Calculated properties

* C on an interstitial site of the asymmetric 48.9° Σ51 grain boundary (1 -4 0)/(-10 -2 7) in bcc Mo, site ranked 77 of 123 from the most stable by a learned potential, 0.81 solute atoms per nm²: r²SCAN d_min(C-Mo) 1.98 Å, QTAIM (Bader) atomic charge of the C solute -1.41 e, Voronoi volume of the C solute 11.7 Å³